Computed values

An O atom (bonded to 2 Ga and 1 Zn; 2.80 Å from the defect) at an O vacancy (charge 0; the missing O was bonded to 1 In and 3 Ga; nearest metals Ga at 1.8 Å, Ga at 2.3 Å, Ga at 2.3 Å, In at 2.4 Å and Ga at 3.6 Å) in amorphous-phase InGaZnO4 was studied in LAK on r2SCAN geometries (remark: such values missed their lab check; a learned potential made the glass; it may ionize in a larger cell), where its quadrupole coupling C_Q of ¹⁷O equals 4.91 MHz.